* ScBiSb2Te6 (space group R3m, No. 160), Hf_Bi, 1 of 4 replaced: r2SCAN+rVV10 total spin magnetic moment of the cell 0.990 Bohr magnetons, highest spin moment of any atom 0.317 Bohr magnetons
* wolframite-type magnesium tungsten oxide (space group P2/c, No. 13), Nb_W, 1 of 4 replaced: DFT-PBEsol total spin magnetic moment of the cell 0.999 Bohr magnetons, highest spin moment of any atom 0.126 Bohr magnetons
* BaTiAs2O8 (space group P-3, No. 147), Sn_As, 1 of 6 replaced: DFT-PBEsol total spin magnetic moment of the cell 1 Bohr magnetons, highest spin moment of any atom 0.533 Bohr magnetons
* Ag2Ga2SeTe3 (space group C2), Sb substituting for Te (site 2 of 2), 1 in 12: DFT-PBEsol (remark: doubtful) total spin magnetic moment of the cell 0.215 Bohr magnetons, highest spin moment of any atom 0.044 Bohr magnetons
* Rb2NiF5 (rubidium nickel fluoride) (space group P4/mmm, No. 123), neutral V_Rb, simulation box of 32 atoms: MS1 total spin magnetic moment of the cell 2.999 Bohr magnetons, highest spin moment of any atom 0.761 Bohr magnetons
* Fe2Bi5O12 (iron bismuth oxide) (space group P-1, No. 2), Se_O (site 3 of 4), 1 of 24 replaced: DFT (r2SCAN) (remark: not the ground state) total spin magnetic moment of the cell 14 Bohr magnetons
* Na2PbMnCl6 (sodium lead manganese chloride) (space group R3, No. 146), Br_Cl (site 1 of 2), 1 of 24 replaced: DFT-PBEsol total spin magnetic moment of the cell 20 Bohr magnetons, highest spin moment of any atom 4.418 Bohr magnetons
* In3GaAl2As6 (indium gallium aluminum arsenide) (space group Cm, No. 8), neutral Al_As (next to 1 Al and 3 In), simulation box of 36 atoms: DFT (LDA) (remark: doubtful) total spin magnetic moment of the cell 0.297 Bohr magnetons, highest spin moment of any atom 0.082 Bohr magnetons
* h-tungstic oxide (space group P6/mmm, No. 191), Ag_W, with 16.7% silver: DFT (LDA) (remark: doubtful: the moment doesn't fit the electron count, so bands are partly filled on this k-mesh) total spin magnetic moment of the cell 0.630 Bohr magnetons, highest spin moment of any atom 0.040 Bohr magnetons
* Cr2CoGaO6 (chromium cobalt gallium oxide) (space group R3, No. 146), Cd_Co, 1 of 4 replaced: r2SCAN+rVV10 (remark: doubtful: the cells may be in different spin or electronic states, so their differences needn't come from the stated change) total spin magnetic moment of the cell 29 Bohr magnetons, highest spin moment of any atom 2.475 Bohr magnetons
* ordered In0.25Ga0.75S (space group R3m, No. 160), neutral V_In, simulation box of 32 atoms: rVV10 (remark: doubtful) total spin magnetic moment of the cell 0.926 Bohr magnetons
* Na2SO3 (space group P-3), N substituting for O, 1 in 18: DFT-PBEsol total spin magnetic moment of the cell 1 Bohr magnetons, highest spin moment of any atom 0.222 Bohr magnetons
* Ba3MnGe2O8 (space group P-3m1, No. 164), neutral V_Ba (23-fold site), simulation box of 28 atoms: TASK total spin magnetic moment of the cell 8 Bohr magnetons, highest spin moment of any atom 4.206 Bohr magnetons
* n = 2 Ruddlesden–Popper Sr3Ti2O7, Co_Ti, 1 of 4 replaced: DFT (LDA) total spin magnetic moment of the cell 1 Bohr magnetons, highest spin moment of any atom 0.688 Bohr magnetons
* SnSi6C7 (space group R3), neutral Si vacancy (site 2 of 2), 28-atom cell: DFT (r2SCAN) total spin magnetic moment of the cell 2 Bohr magnetons, highest spin moment of any atom 0.481 Bohr magnetons
* Ba6PtS5 (barium platinum sulfide) (space group C2/m, No. 12), neutral V_Ba (site 2 of 2), simulation box of 36 atoms: DFT (r2SCAN) total spin magnetic moment of the cell 2 Bohr magnetons, highest spin moment of any atom 0.620 Bohr magnetons